When a (001) slab of VW6MnZn8Al16 (Pm) (slab: large) is calculated with RPBE, the *OH adsorption energy ΔE from RPBE is -0.96 eV.

We ran DFT-PBEsol on the (100) surface of ZrZn2Al (P4/mmm) and found that its surface energy per unit area is 1.93 J/m^2.